DFT results

CsRu2Sb2 [I4/mmm], (001) surface
functional: r²SCAN+rVV10
vacuum work function: 1.18 eV

NiV3O [Cmcm, orthorhombic], (130) facet, spin-restricted
functional: r²SCAN
vacuum work function: 4.15 eV

Pd2SrAs2 [I4/mmm, tetragonal], (110) facet
functional: r²SCAN
vacuum work function: 3.74 eV

Y3Si2 [R-3, rhombohedral], (11-26) facet
functional: r²SCAN
vacuum work function: 3.18 eV

CuZrGe2 [P4/nmm, tetragonal], (111) facet
functional: r²SCAN
vacuum work function: 4.39 eV

RuHfTe4 [Pnma, orthorhombic], (101) facet
functional: r²SCAN+rVV10
vacuum work function: 4.89 eV

MoTc2B [Cmcm], (112) surface
functional: r²SCAN
vacuum work function: 4.85 eV

Fe4CaP2 [P4_2/mnm, tetragonal], (100) facet
functional: r²SCAN
vacuum work function: 4.61 eV

CsIr4Al3Sn [P4/nmm], (001) surface
functional: r²SCAN+rVV10
vacuum work function: 1.72 eV

W3C2O2 [R-3m, rhombohedral], (0001) facet
functional: r²SCAN
vacuum work function: 7.23 eV

C15 Rh2Y, (110) facet
functional: r²SCAN
vacuum work function: 3.93 eV

Pd2Te3 [R-3m, rhombohedral], (0001) facet
functional: r²SCAN+rVV10
vacuum work function: 4.87 eV